First-principles data

When zinc-blende InP in F-43m is calculated with PBEsol (partly with r2SCAN force constants), the maximum phonon frequency is 10.2 THz, the directionally averaged slow transverse sound velocity is 2.43 km/s, the fast S-wave velocity VS1 averaged over propagation directions is 2.86 km/s and the angle-averaged longitudinal acoustic (LA) velocity is 4.87 km/s.
We ran r²SCAN on zinc-blende GaSb in F-43m, no. 216 and found that its maximum phonon frequency is 6.98 THz, its directionally averaged slow transverse sound velocity is 2.31 km/s, its fast S-wave velocity VS1 averaged over propagation directions is 2.60 km/s and its angle-averaged longitudinal acoustic (LA) velocity is 4.25 km/s.